DFT results

We ran r2SCAN shifted to the HSE06 gap on rhombohedral ZnBeS2 (R3m) and found that its long-wavelength limit of the optical refractive index n_∞ is 2.26, its ε_inf is 5.09, its refractive index at a wavelength of 589 nm is 2.32, its optical anisotropy Δn in the long-wavelength limit is 0.032, its birefringence Δn at 589 nm is 0.036 and its Abbe no. is 27.

When Zr3VTe8 (C2/m) is calculated with r2SCAN+rVV10, the net spin moment is 0.15 μB/atom.

When tetragonal Rh4Zn (I4/m) is calculated with r2SCAN meta-GGA, the modulus of rigidity is 113 GPa, the modulus of elasticity in tension is 293 GPa, the Poisson's ratio is 0.30, the calculated density is 11.6 g/cc, the modulus of hydrostatic compression is 242 GPa and the universal elastic anisotropy (A_U) is 0.57.

When monoclinic Ca3(AsO4)2 (C2/m) is calculated with r2SCAN meta-GGA, the electron DOS mass m_de is 0.51 mₑ, the effective DOS N_c (T = 300 K) is 9.2e+18 cm^-3, the spacing of the two lowest CBs is 1.63 eV, the effective hole mass is 3.7 mₑ, the density of states effective mass of holes is 9.0 mₑ and the effective valence band density of states (300 K) is 6.7e+20 cm^-3.